{"formula": "CuMn2BiSe4", "sg": "Cm", "case": "-1% axial strain in the [010] direction", "xc": "GGA-PBEsol", "remark": "doubtful: the gap is so narrow that the bands may be inverted", "hole mass (harmonic mean over directions) [m_e]": 1.116}
{"formula": "MoTe2", "case": "sheet, +1.5% biaxial strain in its plane", "xc": "HSE06", "calculated smallest direct gap [eV]": 1.436}
{"formula": "rutile VO2", "sg": "P42/mnm", "xc": "RPBE", "net magnetic moment [μB per atom]": 0.33}
{"formula": "Pb5CdTe6", "sg": "C2/m", "case": "+2% uniaxial strain along [100]", "xc": "PET-MAD-S 1.6 (machine-learned potential)", "volume [Å³ per atom]": 34.1}